Formula & System & Method & Remark & Ionization potential [eV] \\
\hline
PuBr3-type DyCl$_{3}$ & (001)-oriented surface, Cl-terminated, with DyCl beneath, from the bulk band edges & HSE06 hybrid DFT & 4f levels left out & 8.7 \\